First-principles data

Crystal, Space group, Case, Functional, Remark, Result
Mn2C, "I4/mcm, #140", -, r2SCAN, -, average DOS within approximately ±0.4 eV of the Fermi level 0.631 states/eV per atom; degree of spin polarisation around E_F 22.17 %; maximum zone-centre phonon frequency ω_max of the modelled cell 406.9 cm^-1; maximum site-projected spin moment 2.672 μ_B
Pd7Ir, Fm-3m, -, vdW-DF-C09, -, average DOS within approximately ±0.2 eV of the Fermi level 1.723 states/eV per atom
magnesium telluride, "R-3m, #166", -, rev-vdW-DF2, without LO-TO splitting, top zone-centre optical mode 250 cm^-1
HfTi2S6, "R-3, #148", on the lattice of HfZr2S6, HSE06+D3, without LO-TO splitting, top zone-centre optical mode 333 cm^-1
BeZnSeTe, "Pmm2, #25", +1.2% uniaxial strain along [001], PET-MAD-S 1.6 (machine-learned potential), -, "orientation-averaged phonon thermal conductivity at 300 K 19.07 W/(m·K); κ_l,avg (300 K, no isotope scattering) 20.69 W/(m·K)"
Ag3Al, "Cmmm, #65", -, PET-MAD-S 1.6 (machine-learned potential), -, ΔE_f -0.01 eV atom⁻¹
ordered ZnS0.5Te0.5, "P3m1, #156", -1.5% uniaxial strain along [0001], r2SCAN, -, cell volume per atom 23.8 Å³ per atom
Ti4SiC3, "Pm-3m, #221", -, PBEsol, -, bulk modulus B_0 206 GPa
Hf2CSe MAX phase, -, -, SCAN, doubtful: it includes the strain energy of another functional's geometry, ΔE_f -1.30 eV atom⁻¹
ordered Rb0.5K0.5O, "C2/c, #15", -, PBEsol, -, bulk modulus B_0 33 GPa
ordered PtGe0.5Si0.5, "Cm, #8", -, LDA, doubtful: it relaxed to a cell whose proportions differ from the given one's by over 8%, cell volume per atom 16.4 Å³ per atom
Ir2Si, Fm-3m, -, LDA, -, average DOS within approximately ±0.2 eV of the Fermi level 0.800 states/eV per atom; average Fermi velocity 6.749 10⁵ m/s; modulus of rigidity (Hill average) 77.20 GPa; polycrystalline Young's modulus (Hill) 212.6 GPa; elastic modulus C11 492.6 GPa; elastic modulus C12 186.3 GPa